| compound | space group | case | theory | remark | result |
|---|---|---|---|---|---|
| β-Si3N4 | - | B atom occupying a Si lattice site paired with a H interstitial defect (B_Si–H_i), charge 0, C1 symmetry, local vibrational mode: the 3rd highest of 4, mainly a stretch of N-B | DFT-r2SCAN | may lie within the host's longitudinal optical band | harmonic vibrational frequency 1157 cm-1; harmonic wavenumber ν̃ after ¹¹B → ¹⁰B isotope substitution of the defect boron atom 1180 cm-1; ν̃_harm (¹⁴N → ¹⁵N at an N 1.47 Å from the defect B) 1149 cm-1 |
| monoclinic HfO2 | P21/c | Zr on Hf's site next to interstitial H, charge +1, C1 symmetry, local vibrational mode: the 2nd highest of 2, a bend or wag of H across its bond to O | RPBE at r²SCAN's lattice | - | harmonic vibrational frequency 917 cm-1 |
| SiO2 (amorphous, surface OH: 4.1 nm⁻²) | - | band of the Si-O stretch of OH bonded to Si (mixed with the motion of the slab's own bonds; the higher in wavenumber of 2 such; 2 modes per cell) at the reacting site before the step O-H* + O-Hf(C5H5)(NMe2)2* → (O)2Hf(C5H5)(NMe2)* + HNMe2 (earlier: HfCp(NMe2)3 binds at O-H and loses NMe2 as HNMe2), cell area 1.5 nm² | rev-vdW-DF2 | such values missed their lab check in r2SCAN+rVV10; one small patch, and a learned potential made the glass | intensity-weighted mean harmonic frequency 974 cm-1 |
| gaseous GeHBr⁺ | - | doublet, cation of: bromogermylene | ωB97X-D3(BJ) | - | harmonic vibrational frequency of mode 1 of 3 (ascending order) 375 cm-1; harmonic vibrational frequency of mode 2 of 3 (ascending order) 563 cm-1; harmonic vibrational frequency of mode 3 of 3 (ascending order) 1945 cm-1 |